First-principles data

Compound; Space group; Case; Functional; Ionisation energy [eV]
(100) orthorhombic Nb1 O5 Ta1 surface; Pmn21; 5.7 Å slab; LDA; 6.40
(100) tetragonal Ge1 O4 Sn1 surface; P-421m; 9.2 Å slab; PBE+D3(BJ); 7.95
2H-WTe2; -; 2D sheet, 3-layer; rev-vdW-DF2; 4.85
(11-20) rhombohedral As3 Ga2 In2 P1 surface; R3m; 10.2 Å slab; r2SCAN; 5.16